Relaxed structures from a DFT study of an O vacancy near the interface of orthorhombic HfO2(100) on amorphous SiO2

They can include metastable forms and reference structures, such as a clean host or a free molecule. Learned potentials proposed many of the starting structures, and made any amorphous part.

A periodic cell (Hf100O347Si74, charge -1, net moment 1 μB), relaxed in HSE06:
521
Lattice="11.312 11.2991 0 -11.2096 11.2991 0 0 0 25.829" pbc="T T T"
O -1.616 7.966 -0.002
O -0.1 10.223 0.033
O -1.558 19.274 0.021
O -0.032 21.514 0.049
O 6.771 12.365 0.125
O 2.935 17.313 0.149
O 2.87 6.006 0.164
O -6.315 7.644 0.227
O 4.935 7.639 0.22
O -4.496 12.38 0.157
O 0.337 6.761 0.317
O 7.237 8.842 0.258
O -4.017 8.854 0.273
O -1.936 13.21 0.289
O 9.328 13.189 0.268
O 0.404 18.071 0.325
O -8.804 10.924 0.4
O 2.441 10.916 0.379
O -6.339 15.448 0.421
O 4.936 15.456 0.408
Hf -2.189 4.107 0.945
Hf -8.809 13.138 0.949
Hf 2.446 13.133 0.95
Hf 1.086 4.955 0.958
Hf -2.13 15.42 0.953
Hf 1.152 16.265 0.967
Hf -7.708 9.298 1.105
Hf 3.544 9.293 1.086
Hf -0.012 8.571 1.183
Hf 0.044 19.87 1.207
Hf 4.618 5.872 1.292
Hf -4.455 10.69 1.272
Hf 6.808 10.684 1.254
Hf 5.933 14.09 1.337
Hf 4.67 17.17 1.295
Hf -3.067 7.379 1.401
Hf -0.789 11.91 1.435
Hf 10.473 11.907 1.435
Hf -5.331 14.095 1.359
Hf -3.015 18.68 1.405
O 8.757 10.706 1.746
O -0.401 3.692 1.843
O -2.505 10.715 1.754
O -6.989 12.907 1.793
O 4.274 12.91 1.779
O -0.341 15.005 1.846
O -4.707 6.196 1.878
O 1.848 8.428 1.889
O -4.655 17.488 1.875
O 1.909 19.732 1.9
O 2.01 3.394 2.423
O -5.949 10.057 2.411
O 5.311 10.056 2.392
O 0.99 12.392 2.446
O -3.539 14.624 2.418
O 7.713 14.623 2.405
O 2.062 14.689 2.431
O 0.941 1.094 2.457
O -1.376 7.905 2.547
O -2.409 5.589 2.568
O 4.145 7.881 2.641
O -2.354 16.894 2.574
O 3.239 16.867 2.644
O -1.328 19.207 2.563
O 3.208 5.566 2.654
O -7.109 7.877 2.652
O -0.269 10.19 2.668
O -4.749 12.317 2.725
O 6.512 12.316 2.705
O -0.218 21.494 2.679
O 0.715 6.117 2.937
O 0.765 17.43 2.944
O -3.783 8.644 2.985
O 7.476 8.645 2.98
O -8.245 10.683 3.035
O 3.015 10.686 3.011
O -5.917 15.305 3.026
O 5.334 15.316 3.01
O -1.499 1.622 3.105
O -1.443 12.927 3.107
Hf 0.257 2.838 3.61
Hf -4.234 5.1 3.638
Hf 2.411 7.295 3.608
Hf -6.618 11.813 3.611
Hf 4.644 11.814 3.595
Hf 0.308 14.139 3.611
Hf -4.176 16.397 3.643
Hf 2.465 18.601 3.62
Hf -2.023 9.659 3.712
Hf 9.237 9.661 3.717
Hf 3.419 4.058 4.01
Hf -1.001 6.276 4.011
Hf -5.627 8.561 3.973
Hf 5.631 8.559 3.958
Hf -10.004 10.84 3.99
Hf 1.26 10.833 3.975
Hf -3.289 13.108 4.02
Hf 7.966 13.107 4.013
Hf 3.466 15.361 4.008
Hf -0.946 17.583 4.022
O -0.969 4.221 4.511
O -5.459 6.504 4.478
O 5.804 6.502 4.472
O 1.252 8.752 4.498
O -3.189 11.059 4.53
O 8.059 11.059 4.519
O -7.725 13.267 4.465
O 3.535 13.27 4.451
O -0.907 15.526 4.519
O 1.296 20.055 4.505
O 0.505 1.292 5.034
O -1.733 8.074 5.042
O -6.218 10.323 5.026
O 5.043 10.317 5.005
O 0.56 12.583 5.012
O -3.935 14.858 5.047
O 7.317 14.856 5.038
O 2.741 5.804 5.102
O 2.788 17.107 5.108
O -1.68 19.38 5.053
O 1.664 3.541 5.187
O -2.83 5.806 5.195
O 3.927 8.049 5.237
O -7.334 8.058 5.249
O -0.584 10.336 5.247
O 1.718 14.84 5.209
O -2.774 17.109 5.2
O -5.05 12.594 5.303
O 6.196 12.597 5.288
O -0.538 21.643 5.254
O 0.172 6.513 5.709
O -4.338 8.797 5.679
O 6.92 8.794 5.672
O 2.457 11.049 5.705
O -8.816 11.05 5.728
O -2.078 13.324 5.749
O 9.168 13.318 5.748
O -6.554 15.549 5.708
O 4.701 15.556 5.707
O 0.221 17.817 5.725
Hf -2.2 4.07 6.28
Hf 4.554 6.321 6.263
Hf 0.069 8.593 6.258
Hf -4.441 10.854 6.277
Hf 6.815 10.855 6.264
Hf -8.921 13.104 6.272
Hf 2.334 13.093 6.261
Hf -2.142 15.374 6.284
Hf 4.596 17.628 6.272
Hf 0.123 19.909 6.269
Hf 1.355 5.111 6.637
Hf -3.179 7.397 6.59
Hf -7.637 9.649 6.622
Hf 3.623 9.633 6.601
Hf -0.894 11.924 6.605
Hf 10.366 11.932 6.62
Hf 5.87 14.169 6.643
Hf -3.127 18.706 6.59
Hf -5.378 14.167 6.654
Hf 1.403 16.42 6.657
O -0.369 3.958 7.145
O -4.875 6.215 7.105
O 1.905 8.515 7.127
O -4.811 17.511 7.1
O 1.962 19.81 7.125
O -2.622 10.784 7.166
O 8.634 10.782 7.154
O -7.096 13.027 7.173
O 4.15 13.038 7.169
O -0.316 15.264 7.166
O 0.828 1.146 7.622
O -1.399 7.922 7.625
O -5.875 10.207 7.646
O 5.38 10.197 7.624
O 0.876 12.433 7.58
O -1.348 19.241 7.633
O 3.14 5.639 7.662
O -3.598 14.726 7.695
O 7.641 14.728 7.691
O 3.187 16.948 7.681
O -2.529 5.665 7.809
O 4.253 7.936 7.836
O -7.006 7.951 7.85
O -0.267 10.169 7.802
O -2.461 16.972 7.818
O -0.207 21.488 7.816
O 1.995 3.375 7.852
O 6.528 12.447 7.914
O -4.714 12.454 7.94
O 2.026 14.683 7.91
O 0.764 6.223 8.329
O -3.768 8.526 8.324
O 7.497 8.529 8.324
O 3.053 10.776 8.35
O 0.813 17.551 8.341
O -1.54 1.722 8.406
O -8.208 10.777 8.385
O -1.47 13.045 8.406
O -5.963 15.245 8.398
O 5.274 15.242 8.405
Hf 0.19 2.869 8.919
Hf -4.353 5.204 8.893
Hf 2.497 7.374 8.87
Hf -2.069 9.679 8.863
Hf 9.197 9.711 8.865
Hf -6.497 11.943 8.945
Hf 4.756 11.938 8.92
Hf 0.232 14.17 8.929
Hf -4.287 16.497 8.889
Hf 2.54 18.718 8.873
Hf 1.216 10.764 9.145
Hf -1.086 6.357 9.179
Hf -10.055 10.832 9.201
Hf -1.042 17.712 9.178
Hf 3.408 4.024 9.313
Hf -5.59 8.675 9.289
Hf 5.674 8.652 9.269
Hf -3.309 13.211 9.327
Hf 7.924 13.22 9.305
Hf 3.457 15.334 9.336
O 1.212 8.712 9.649
O -5.599 6.581 9.68
O 5.674 6.566 9.667
O 1.26 20.055 9.651
O -1.053 4.294 9.764
O -0.911 15.648 9.822
O -3.008 11.212 9.934
O 8.197 11.206 9.931
O -7.703 13.265 9.952
O 3.549 13.253 9.954
O 0.661 12.505 10.092
O 0.575 1.26 10.187
O 2.743 5.794 10.224
O -1.697 8.103 10.21
O -6.117 10.441 10.24
O 5.112 10.418 10.204
O 2.76 17.128 10.241
O -1.653 19.45 10.219
O -0.593 10.305 10.338
O -0.56 21.654 10.35
O -2.898 5.941 10.373
O -3.916 15.003 10.371
O 7.277 15.01 10.375
O -2.824 17.26 10.378
O 1.564 3.548 10.454
O 3.862 8.149 10.516
O -7.394 8.192 10.53
O -5.043 12.75 10.579
O 6.164 12.749 10.555
O 1.642 14.828 10.601
O -4.278 8.915 10.941
O 6.934 8.903 10.945
O 0.007 6.465 11.011
O -6.567 15.57 11.028
O 4.657 15.602 11.037
O 0.068 17.879 11.009
O -9.052 10.846 11.135
O 2.276 10.821 11.092
O -2.089 13.498 11.12
O 9.045 13.482 11.085
Hf 4.433 6.356 11.423
Hf 0.113 8.574 11.413
Hf 4.477 17.711 11.434
Hf 0.189 19.975 11.427
Hf -2.268 4.241 11.465
Hf 2.212 12.847 11.482
Hf -9.038 12.953 11.537
Hf -2.197 15.565 11.47
Hf -4.536 10.923 11.637
Hf 6.644 10.921 11.609
Hf -1.244 11.699 11.641
Hf 9.861 11.707 11.678
Hf -3.064 7.517 11.823
Hf 1.265 16.556 11.832
Hf -3.003 18.856 11.828
Hf 1.212 5.106 11.902
O -4.91 6.334 12.142
Hf -5.287 14.341 12.084
Hf 5.928 14.354 12.063
O -4.845 17.623 12.135
O 1.794 8.229 12.297
Hf 3.33 9.443 12.28
Hf -7.938 9.569 12.332
O 1.868 19.587 12.315
O -0.463 3.823 12.402
O -0.399 15.277 12.502
O 8.35 10.945 12.564
O -2.804 11.038 12.552
O 0.342 12.78 12.594
O 2.973 5.839 12.789
O 3.025 17.121 12.802
O 2.157 3.29 12.936
O -1.4 8.15 12.864
O -0.291 10.279 12.897
O -7.702 12.199 12.902
O 3.494 12.335 12.947
O -1.34 19.552 12.854
O -0.258 21.715 12.95
O -2.493 5.766 12.957
O 5.134 10.37 13.036
O -2.425 17.117 12.955
Si -0.142 2.323 13.069
O 4.612 7.709 13.141
O -6.035 10.326 13.078
O -5.087 12.542 13.073
O 6.106 12.568 13.065
O -6.659 7.705 13.174
O -3.694 15.096 13.175
O 7.492 15.084 13.19
O 1.939 14.591 13.251
Si 0.335 14.166 13.399
Si 6.088 7.185 13.545
O -3.978 8.22 13.531
O 7.272 8.23 13.533
Si -5.177 7.191 13.561
O -6.541 14.696 13.593
O 4.587 14.739 13.558
Si 4.815 11.825 13.738
O 0.772 5.781 13.768
Si -6.375 11.795 13.751
O 0.831 17.15 13.752
Si -0.94 9.256 13.984
Si -0.905 20.645 14.001
Si -3.456 5.123 14.117
Si -3.38 16.445 14.106
Si 3.183 3.468 14.214
O 2.737 9.816 14.165
O -8.526 9.87 14.227
Si 2.253 6.065 14.294
Si 2.305 17.437 14.296
Si 3.215 14.828 14.356
O -4.788 5.971 14.598
O -4.724 17.271 14.59
O 0.046 2.549 14.653
O 0.32 8.699 14.809
O 0.356 20.07 14.814
O -0.216 13.966 14.854
O 2.907 4.815 15.076
Si 1.897 8.874 15.149
O -2.063 9.601 15.098
O 9.161 9.631 15.112
O 2.936 16.205 15.143
O 2.522 7.378 15.175
O 2.552 18.738 15.192
Si 1.924 20.236 15.201
O -8.328 13.606 15.323
O -6.393 11.988 15.373
O 4.81 11.987 15.365
O -2.497 16.277 15.444
O -2.577 4.963 15.46
O 2.922 13.68 15.463
Si -0.112 1.794 16.046
O -10.821 11.565 15.967
O 0.436 11.594 15.974
Si -0.194 13.055 16.185
Si 4.166 13.141 16.334
Si -7.123 13.15 16.281
O -1.695 1.721 16.409
O -1.777 7.342 16.411
O -1.734 18.659 16.404
O 5.14 14.442 16.518
O -6.199 14.484 16.49
Si -2.049 8.934 16.587
O -1.745 12.855 16.588
Si -2.05 20.243 16.59
Si -1.853 5.756 16.684
O 1.83 9.492 16.667
Si -1.823 17.077 16.69
O 1.819 20.802 16.742
O -0.438 5.035 16.99
Si 0.605 10.439 17.121
O -0.43 16.33 17.055
O 0.651 2.672 17.176
Si 0.581 21.763 17.157
O 0.581 13.927 17.302
O 7.572 14.336 17.313
O -3.761 14.393 17.258
O 7.727 9.131 17.382
O -3.468 9.153 17.389
O -0.806 9.645 17.368
O -0.83 20.964 17.393
Si 8.838 13.465 17.742
Si -5.221 14.9 17.696
Si 6.12 14.853 17.733
O -7.57 12.722 17.795
O 3.737 12.706 17.842
Si -2.578 13.48 17.818
Si -0.123 3.813 18.018
O -2.605 5.544 18.087
Si -0.182 15.109 18.102
O 6.174 16.426 18.137
O -5.157 16.47 18.119
O -2.625 16.885 18.062
O 0.967 11.247 18.481
O -10.49 11.347 18.502
O 8.329 12.169 18.546
O -1.452 3.076 18.615
O -3.23 12.282 18.668
O -1.545 14.408 18.663
Si -4.166 8.901 18.853
Si 7.024 8.91 18.851
Si -3.899 5.793 18.981
O 5.636 14.02 19.03
O -5.692 14.06 18.992
Si -3.912 17.117 18.967
O -5.778 9.041 19.143
O 5.409 9.03 19.146
O -3.927 7.368 19.247
O 0.741 4.324 19.26
O 7.279 7.386 19.274
Si 4.311 13.144 19.309
Si -7.004 13.163 19.266
O 0.698 15.588 19.342
O 1.258 6.897 19.661
O 1.34 18.149 19.657
O -3.449 9.934 19.873
O 7.712 9.972 19.854
Si 0.343 10.933 19.935
O -1.198 11.3 19.945
Si -2.778 11.396 19.933
Si 8.498 11.374 19.933
O 0.672 20.629 19.978
Si 0.367 22.195 19.982
O 0.504 9.355 20.104
O -6.561 11.847 20.07
O 4.74 11.822 20.102
Si 1.184 5.422 20.324
O 10.027 11.102 20.256
O -7.946 13.974 20.33
O -3.779 5.077 20.419
O -8.146 8.661 20.38
O 3.048 8.719 20.398
O 3.371 13.964 20.361
O -3.766 16.37 20.384
Si 1.204 16.7 20.362
Si 1.626 19.487 20.523
Si 1.518 8.218 20.561
Si -6.546 8.775 20.566
Si 4.655 8.768 20.577
O 2.657 5.117 20.881
O 2.667 16.37 20.919
O -10.184 11.712 21.127
O 1.032 11.766 21.117
O 7.965 12.299 21.123
O -6.126 15.611 21.201
O 5.133 15.69 21.183
O -6.022 7.447 21.328
O 5.159 7.421 21.325
O -3.182 12.176 21.264
Si 3.559 3.897 21.387
Si 3.633 15.2 21.41
O 0.207 5.477 21.623
O -6.188 9.933 21.644
O 5.047 9.9 21.673
Si -6.53 11.498 21.653
Si 4.728 11.469 21.684
Si -4.627 15.913 21.665
Si 6.633 15.942 21.683
O 0.228 16.812 21.653
O 1.111 19.232 22.043
O 1.055 7.901 22.082
O -3.945 14.571 22.226
O 3.307 11.736 22.343
O 7.246 14.583 22.274
O -7.93 11.747 22.361
Si -3.956 12.976 22.392
Si 7.273 12.985 22.375
Si 1.739 11.972 22.538
O -5.459 12.399 22.455
O 5.794 12.356 22.508
Si -9.504 11.946 22.553
O -4.758 5.785 22.83
Si 0.451 6.572 22.802
O -4.724 17.066 22.802
Si 0.506 17.924 22.804
Si -5.784 7.039 22.877
Si 5.448 7.011 22.867
O 3.335 3.661 22.981
O 3.446 14.954 23.006
O 1.38 2.115 23.146
O 1.45 13.447 23.137
O 4.078 6.675 23.636
O 1.229 10.894 23.645
O 4.141 18.014 23.622
O -0.91 6.716 23.652
O -5.086 8.239 23.735
O 6.157 8.21 23.721
O -9.999 10.866 23.665
O 8.134 12.694 23.723
O -0.846 18.069 23.669
O 1.612 6.188 23.841
O -3.145 12.705 23.768
O 1.676 17.537 23.829
Si 2.501 2.844 24.109
Si 2.574 14.148 24.116
Si 2.814 6.941 24.645
Si 2.883 18.266 24.643
O -7.895 13.046 24.946
O 3.365 13.034 24.949
O 2.647 8.466 25.144
Si -1.117 6.419 25.248
Si -5.391 8.684 25.239
Si 5.862 8.671 25.223
Si -10.102 11.057 25.247
Si 1.141 11.068 25.231
Si 7.962 13.205 25.225
O 2.717 19.786 25.157
Si -3.308 13.224 25.26
Si -1.053 17.734 25.257
O 1.865 3.571 25.471
O -0.627 4.776 25.509
O 1.935 14.875 25.479
O -0.563 16.091 25.513
O -6.061 10.104 25.633
O 5.193 10.093 25.612
O -3.794 14.722 25.618
O 7.475 14.702 25.594
O 0.591 1.222 25.761
O -2.662 5.88 25.803
O 0.634 12.531 25.754
O -2.601 17.188 25.802
